Simulation summary

Calculations on the monocation [Hg(NH₃)(OH)(H₂O)₂]⁺ in water solution (distorted seesaw, singlet) with ωB97M-V/SMD//B3LYP-D4 with no outer waters yield an IAO charge on Hg of 1.35 e, an intrinsic atomic orbital charge on the ammonia ligand of 0.28 e, a mean net charge per inner-sphere water molecule in the intrinsic atomic orbital basis of 0.01 e, an intrinsic atomic orbital (IAO) charge of the hydroxo ligand of -0.65 e and an IAO partial charge of the most positively charged hydrogen atom of 0.420 e.